Simulation summary

rhombohedral Mg₂BO₃F (No. 167) by HSE => K_0 81 GPa
tetragonal Au₅GaP (No. 123) by MACE-MPA-0 (machine-learned potential) => K_0 92 GPa
Ti2CoAl3 (P63/mmc) by EAM (force field) (remark: doubtful: it relaxed to a cell whose proportions differ from the given one's by over 8%) => K_0 93 GPa
orthorhombic Ge₂Sn₂STe₃ (No. 47) by PET-OMAD-S (machine-learned potential) => K_0 51 GPa
Au2Pd3NiIn2 (Amm2) by MACE-MPA-0 (machine-learned potential) => K_0 124 GPa
ScTi3Bi2P2 (P-6m2), P3m1 order with 28% unlike pairs by GGA-PBEsol => K_0 103 GPa
hexagonal RbCaCO₃F (No. 187) by SevenNet-0 (machine-learned potential) => K_0 49 GPa
monoclinic VCoFe₆Pt₂Ni₆ (No. 8) by PET-OMat-S (machine-learned potential) => K_0 180 GPa
tetragonal Ti₆VCrMn₈ (No. 139) by PET-OMat-S (machine-learned potential) => K_0 158 GPa
rhombohedral Cd₃Be₅Te₈ (No. 160) by PET-MAD-S 1.6 (machine-learned potential) => K_0 46 GPa
monoclinic SnSi₃S₈ (No. 5) by MACE-MPA-0 (machine-learned potential) => K_0 24 GPa
trigonal LaLuCu₂O₄ (No. 164) by SevenNet-l3i5 (machine-learned potential) => K_0 106 GPa
Rb2PdNiH6 (P-3m1) by GGA-PBEsol => K_0 28 GPa
Ni5AuAgIn5 (Cm) by SevenNet-l3i5 (machine-learned potential) => K_0 103 GPa
orthorhombic CeIrCoSi₂ (No. 22) by MACE-MPA-0 (machine-learned potential) => K_0 144 GPa
cubic Au₂Ge (No. 225) by r²SCAN => K_0 106 GPa